amorphous InGaZnO₄ surface with OH at an areal density of 6.9 nm⁻², C atom (in C3H9Si; bonded to 3 H and Si; one of 3 alike) of the adsorbed product of the step O-H* + SiMe3(NMe2) → O-SiMe3* + HNMe2, adsorbate coverage of 0.86 per nm²
functional: PBEsol ΔSCF on r2SCAN+rVV10 geometries
remark: its lab check passed, but had no case like this; one small patch, and a learned potential made the glass; the surface is metastable, as it has a lower form; the product may have lower forms
C 1s binding energy (referenced to the vacuum level of the adsorbate-free surface, calibrated to one measured line): 288.79 eV

reaction star-C4* → CCC* + C* on Ni-terminated δ-Ni2Si(100) (axes b < a < c), star-C4: three bare carbon atoms around a fourth
functional: harmonic transition-state theory on rev-vdW-DF2
remark: this method missed its lab check on barriers
lg(k_rev/s⁻¹) at 300 °C, site-normalised, unit coverages: 4.5